At the r2SCAN meta-GGA level, Lu2ZnSe4 (Fd-3m) shows a net spin moment of 0.0 μB per atom. At the r2SCAN meta-GGA level, CoNi2CuGa6 (P3m1) shows a net spin moment of 0.0 μB per atom. At the r2SCAN meta-GGA level, Ga<sub>2</sub>Ti<sub>2</sub>N (No. 164) shows a net spin moment of 0.0 μB per atom. According to r2SCAN meta-GGA, KHf3N4 (R-3m) has a net spin moment of 0.0 μB per atom. According to r2SCAN+rVV10, ordered GeTe<sub>0.5</sub>S<sub>1.5</sub> (No. 35) has a net spin moment of 0.0 μB per atom. At the r2SCAN+rVV10 level, RuTiBiO<sub>6</sub> (No. 149) shows a net spin moment of 0.0 μB per atom. At the r2SCAN+rVV10 level, antifluorite K<sub>2</sub>O shows a net spin moment of 0.0 μB per atom. At the r2SCAN meta-GGA level, Nb<sub>2</sub>ScN<sub>3</sub> (No. 12) shows a net spin moment of 0.0 μB per atom. At the r2SCAN meta-GGA level, AlGaNi<sub>3</sub>Si<sub>4</sub> (No. 44) shows a net spin moment of 0.0 μB per atom. According to r2SCAN+rVV10, MnCd<sub>4</sub>TeSe<sub>4</sub> (No. 82) (remark: the magnetic order is undecided) has a net spin moment of 0.5 μB per atom. At the r2SCAN meta-GGA level, Ti<sub>4</sub>ScY<sub>3</sub>O<sub>14</sub> (No. 15) shows a net spin moment of 0.0 μB per atom. At the r2SCAN+U level, TiCu<sub>3</sub>O<sub>4</sub> (No. 10) shows a net spin moment of 0.0 μB per atom.